DFT results

At the GGA-PBEsol level, Ag1 O4 Ra2 (I4/mmm) shows a share of O p in the states at the Fermi level of 76 %.